DFT results

PBE run on WMo3N4 (P-3m1) (remark: doubtful: it includes the strain energy of another functional's geometry) finished: formation energy = -0.3 eV per atom
Stillinger-Weber (force field) run on rhombohedral CdZnSeTe (R3m, No. 160), uniaxial strain ε = +0.5% along [1-100] finished: volume = 28 Å³ per atom
PET-OMAD-S+D3(BJ) (machine-learned potential) run on orthorhombic GaB2AsSb2 (Imm2, No. 44) finished: elastic Debye temperature = 383.5 K
PBEsol run on rhombohedral Mg3Zn4O7 (R3m, No. 160), ordering with R3m symmetry, 43% of pairs unlike finished: formation energy = -2.0 eV per atom
r2SCAN run on hexagonal VTaNb2N4 (P-6m2, No. 187), ordering with P-6m2 symmetry, 18% of pairs unlike finished: density = 9.528 g/cm³, mean distance to the nearest neighbour = 2.178 Å
AM05 run on CaFe2O4 (I41/amd) finished: largest spin moment on one atom = 3.447 μB; vs expt.: CaFe2O4 (Pnma): ordered moment = 4 μB (for Fe, 4.2 K)
PBEsol run on tetragonal Ga2S2Te (I4_1md, No. 109), under an applied pressure of 1 GPa finished: calculated band gap = 1.9 eV
r2SCAN run on tetragonal GaAl3N4 (P-4m2, No. 115), under biaxial strain of -3.6% in the (110) plane, other dimensions fixed (remark: without LO-TO splitting) finished: highest zone-center phonon = 899 cm⁻¹